stepped Cu(100) with a single Cu adatom and a close-packed step having Al at every second edge position was studied in PBEsol (remark: the same calculation in r2SCAN+rVV10 missed its lab check on barriers; the added element's arrangement is assumed), where its hopping barrier on the upper terrace equals 0.635 eV, its hopping barrier along the step's foot equals 0.346 eV, its barrier for descending the step by a hop, from its upper edge equals 0.746 eV, its Ehrlich-Schwoebel barrier by a hop (descent saddle less terrace saddle) equals 0.079 eV, its barrier for descending the step by exchange, from its upper edge equals 0.578 eV and its Ehrlich-Schwoebel barrier by exchange (descent saddle less terrace saddle) equals -0.089 eV.
Within r2SCAN+rVV10, a single Ir adatom at a B step (with a triangular microfacet), with Si in every second site of its edge, of Ir(111) (remark: this method missed its lab check on barriers; the adatom is metastable, as it's lower once it enters or rearranges the surface; the added element's arrangement is assumed) is found to have a hopping barrier on the upper terrace of 0.363 eV, a hopping barrier along the step's foot of 1.407 eV, a Ehrlich-Schwoebel barrier by a hop (descent saddle less terrace saddle) of -0.578 eV and a Ehrlich-Schwoebel barrier by exchange (descent saddle less terrace saddle) of -0.850 eV.
a single Ru adatom at an A step (with a square microfacet), with Al in every third site of its edge, of Ru(0001) was studied in RPBE (remark: the same calculation in r2SCAN+rVV10 missed its lab check on barriers; the added element's arrangement is assumed), where its hopping barrier on the upper terrace equals 0.740 eV, its hopping barrier along the step's foot equals 1.299 eV, its barrier for descending the step by a hop, from its upper edge equals 0.915 eV, its Ehrlich-Schwoebel barrier by a hop (descent saddle less terrace saddle) equals 0.365 eV, its barrier for descending the step by exchange, from its upper edge equals 0.466 eV and its Ehrlich-Schwoebel barrier by exchange (descent saddle less terrace saddle) equals -0.084 eV.
Within PBEsol, a single Rh adatom at a step running parallel to the close-packed rows of Rh(100) (remark: the same calculation in r2SCAN+rVV10 missed its lab check on barriers) is found to have a hopping barrier on the upper terrace of 1.055 eV, a hopping barrier along the step's foot of 0.806 eV, a barrier for descending the step by a hop, from its upper edge of 1.457 eV, a Ehrlich-Schwoebel barrier by a hop (descent saddle less terrace saddle) of 0.468 eV, a barrier for descending the step by exchange, from its upper edge of 1.172 eV and a Ehrlich-Schwoebel barrier by exchange (descent saddle less terrace saddle) of 0.183 eV.
Within RPBE, a single Sb adatom at a close-packed step of Mo(110) (remark: the same calculation in r2SCAN+rVV10 missed its lab check on barriers) is found to have a hopping barrier on the upper terrace of 0.553 eV, a hopping barrier along the step's foot of 0.447 eV, a barrier for descending the step by a hop, from its upper edge of 0.761 eV, a Ehrlich-Schwoebel barrier by a hop (descent saddle less terrace saddle) of 0.441 eV, a barrier for descending the step by exchange, from its upper edge of 0.965 eV and a Ehrlich-Schwoebel barrier by exchange (descent saddle less terrace saddle) of 0.645 eV.